| Crystal | Symmetry | Method | C$_{abs}$/V of a small sphere in water (400–700 nm) [μm²/μm³] | C$_{abs}$/V of a small sphere in water (700–1350 nm) [μm²/μm³] |
|---|---|---|---|---|
| Sc8P3OS3 | R-3m | r2SCAN meta-GGA | 23 | 12 |
| AlLa$_2$Sn | Amm2, orthorhombic | r2SCAN meta-GGA | 15 | 5.1 |